Calculated properties

Within SCAN, orthorhombic TiZnAl (#71) (remark: doubtful: it includes the strain energy of another functional's geometry) is found to have a formation energy per atom of -0.40 eV per atom.

Within PET-OMat-S (machine-learned potential), orthorhombic RbAu$_2$PSe$_4$ (#23) (at 1.5 GPa) is found to have an atomic volume of 28.3 A^3/atom.

orthorhombic ZrTiS$_4$ (#74) was studied in CAM-B3LYP, where its theoretical E$_g$ equals 3.07 eV.

In3GaSb4 (P-4m2) was studied in mTASK, where its theoretical lowest direct bandgap equals 0.247 eV.

orthorhombic LaSc$_2$InN$_4$ (#47) was studied in HSEsol, where its theoretical E$_g$ equals 0.79 eV.

tetragonal Pd$_2$CoAu (#123) was studied in PBEsol, where its bulk elastic modulus equals 199 GPa.

Within LDA, tetragonal MgCd$_2$S$_2$Se (#119) is found to have a theoretical E$_g$ of 1.25 eV.

Within G0W0+BSE, rhombohedral SrMg$_2$TeO$_6$ (#148) (at 7.5 GPa) is found to have a lowest direct exciton binding energy of 1.361 eV, an optical gap (lowest bright exciton) of 6.335 eV and a n$_{BSE}$(589 nm) of 1.794.

Within HSE06, orthorhombic Li$_2$HgSiS$_2$Se$_2$ (#42) is found to have a theoretical E$_g$ of 2.30 eV.

Within r²SCAN+rVV10, Sc3Zr (P4/mmm) (remark: doubtful: it includes the strain energy of another functional's geometry) is found to have a formation energy per atom of 0.04 eV per atom.

trigonal Sn$_2$CdS$_2$Se (#156) was studied in PBEsol, where its bulk elastic modulus equals 65 GPa.

orthorhombic CdHg$_4$STe$_4$ (#44) was studied in r²SCANh, where its atomic volume equals 33.0 A^3/atom.

orthorhombic BaSrCdF$_6$ (#44) was studied in PBEsol, where its lowest ω$_{opt}$(Γ) (< 0 if imaginary) equals 72.28 cm⁻¹, its ε$_∞$ (isotropic average) equals 2.531 and its zero-frequency electronic refractive index (directional average) equals 1.591.

hexagonal SrLi$_2$ (#191) was studied in PBEsol, where its lowest ω$_{opt}$(Γ) (< 0 if imaginary) equals 119.3 cm⁻¹.

Sr4Mg4Si3Ge (Pm) was studied in PBEsol, where its bulk elastic modulus equals 46 GPa.

Within HSE06, Hf2S3Se (Pm) is found to have a theoretical E$_g$ of 1.57 eV.